DFT results

compound	space group	functional	remark	top zone-centre optical mode [1/cm]
Mn1 O9 Se3	No. 9	r²SCAN+U	without LO-TO splitting	986
Ag1 Cu1 In2 Se2 Te2	No. 5	r²SCAN+rVV10	without LO-TO splitting	197
Dy1 Na2 O8 P1 W1	No. 73	r2SCAN	without LO-TO splitting	1146
Mg3 O8 V2	No. 166	r2SCAN	without LO-TO splitting	875
F5 Fe1 Sr1	No. 14	r²SCAN+U	without LO-TO splitting	575
Ag1 F6 In1 Sr1	No. 102	r2SCAN	has imaginary modes; without LO-TO splitting	515
Ag1 Cs1 Np1 S3	No. 63	r²SCAN+rVV10	without LO-TO splitting	299
Cu4 Si6 Zr3	No. 139	r2SCAN	without LO-TO splitting	509